{"formula": "an isolated pair of neutral Ar and Ca atoms", "case": "lowest electronic state found, spin-unrestricted", "xc": "scalar-relativistic LDA", "remark": "unlike r2SCAN's", "net number of unpaired spins (0.2 Å apart)": 0.00, "net number of unpaired spins (0.25 Å apart)": 0.00, "net number of unpaired spins (0.5 Å apart)": 4}
{"formula": "pristine Cu(111)", "case": "ordered monolayer of the carboxylic acid C13H10O2 (R-COOH → RCOO* + ½ H2, R = biphenyl-4-yl)", "xc": "optB88-vdW on rev-vdW-DF2 geometries", "remark": "this kind of calculation missed its lab check", "packing density with the lowest energy per molecule (out of 3.64, 4.55 and 5.21) [molecules/nm²]": 4.55}
{"formula": "polar orthorhombic hafnia", "sg": "Pca2_1", "case": "V_O–V_O, q = -1, S = 1/2, 4-fold and 4-fold coordinated O sites with mean Hf–O distances of 2.18 and 2.18 Å, approximate C1 symmetry", "xc": "DD-PBE0 on HSE06 geometries", "remark": "this charge is never the stable one; the electron may be partly the host's own", "net spin on all the Hf atoms [electrons]": 0.72, "net spin on all the O atoms [electrons]": 0.28}
{"formula": "Ru(C2H5)Cp(CO) adsorbed on Ru(10-15)", "xc": "optB88-vdW//rev-vdW-DF2", "remark": "the same calculation in rev-vdW-DF2 missed its lab check", "formation energy (against Ru(s), CH4(g), H2O(g) and H2(g)) [eV]": 5.41}